1. Y2Rh3In (P-3m1): r²SCAN average Bader volume per Y atom 13.8 Å3, average Bader volume per Rh atom 22.1 Å3, average Bader volume per In atom 17.8 Å3
2. zircon-type holmium(III) arsenate: r²SCAN average Bader volume per Ho atom 12.4 Å3, average Bader volume per As atom 7.6 Å3, average Bader volume per O atom 14.3 Å3
3. ordered Ba2NI0.5Br0.5 (R-3m): r2SCAN+rVV10 average Bader volume per Ba atom 27.9 Å3, average Bader volume per N atom 22.1 Å3, average Bader volume per I atom 45.8 Å3, average Bader volume per Br atom 38.6 Å3
4. LiVOF4 (P21/c): r²SCAN average Bader volume per Li atom 3.1 Å3, average Bader volume per V atom 6.3 Å3, average Bader volume per O atom 14.6 Å3, average Bader volume per F atom 13.6 Å3
5. triiron tetraselenide (P-1): r²SCAN average Bader volume per Fe atom 11.1 Å3, average Bader volume per Se atom 27.8 Å3
6. LaPdZn2Ga (Imm2): r²SCAN average Bader volume per La atom 22.7 Å3, average Bader volume per Pd atom 21.7 Å3, average Bader volume per Zn atom 17.2 Å3, average Bader volume per Ga atom 18.7 Å3
7. yellow thallium monoiodide: r2SCAN+rVV10 average Bader volume per Tl atom 30.8 Å3, average Bader volume per I atom 45.6 Å3
8. La12Ru6Bi (Im-3): r²SCAN average Bader volume per La atom 27.9 Å3, average Bader volume per Ru atom 26.8 Å3, average Bader volume per Bi atom 51.9 Å3